Computed values

formula; symmetry; theory; electric field gradient (EFG) V_zz at zinc nuclei [×10²¹ V/m²]; quadrupole asymmetry parameter for zinc; Zn NQCC (absolute value) [MHz]; highest NQR transition frequency for Zn [MHz]; electric field gradient (EFG) V_zz at oxygen nuclei [×10²¹ V/m²]; quadrupole asymmetry parameter for oxygen
triclinic C16H14Cl2N4OZn; P-1; r2SCAN+rVV10; 4.20; 0.97; 12.4; 3.30; 17.9; 0.68